Compound, Symmetry, Case, Theory, Remark, Substitution energy [eV]
L12 MnNi₃, "Pm3̄m, No. 221", "As replacing Ni, site fraction 1/24", r²SCAN, doubtful, -0.3
tetragonal ordered Ga₀.₇₅Al₀.₂₅Sb, "P4̄m2, No. 115", "Zn replacing Ga (site 1 of 2), site fraction 1/12", GGA-PBEsol, -, 0.4
cubic Mg₆ZrO₈, "Fm3̄m, No. 225", "P replacing O (5-fold site), site fraction 1/32", GGA-PBEsol, -, 7.0
tetragonal CaRhN, "P4/mmm, No. 123", "C replacing N, site fraction 1/8", SevenNet-l3i5 (machine-learned potential), -, 1.4
4Ha-TaSe₂, -, "Pt replacing Ta (site 1 of 3), site fraction 1/16", TM, doubtful: it includes the strain energy of another functional's geometry, 2.0
tetragonal ScPd₅Te, "P4/mmm, No. 123", "Cl replacing Te, site fraction 1/4", r2SCAN+SOC, doubtful: it includes the strain energy of another functional's geometry, 1.0
triclinic AgInZrTe₃, "P1̄, No. 2", "S replacing Te (3-fold site), site fraction 1/18", r²SCAN, -, -0.7
Bi₂In₂Sb₂Te₉, -, "Mg replacing Bi in a sheet, site fraction 1/4", r²SCAN, doubtful: it includes the strain energy of another functional's geometry, -0.8
Ag4Mn3Te8, R-3m, "Al substituting for Mn, 1 in 6", PET-OMat-S (machine-learned potential), -, -0.5
moganite (SiO₂), "C2/c, No. 15", "Li replacing Si (site 2 of 2), site fraction 1/18", PET-OMat-S+D3(BJ) (machine-learned potential), -, 10.3
trigonal Mg₂SiO₄, "P3̄m1, No. 164", "Rh replacing Mg (site 1 of 2), site fraction 1/12", GGA-PBEsol, -, 6.7
orthorhombic AgCu₇, "Cmmm, No. 65", "Li replacing Ag, site fraction 1/4", GGA-PBEsol, -, -0.4